First-principles data

crystal  symmetry  system  method  calculated largest Eg near the Fermi energy [eV]  calculated E_LUMO − E_HOMO [eV]  net spin magnetization integrated over the cell [μ_B]  largest local magnetic moment (spin contribution) [μ_B]
Ni2SiO4  Fd-3m  Pt substituting for Ni, 1 in 8  hybrid DFT (HSE06)  2.333  2.333  14  1.755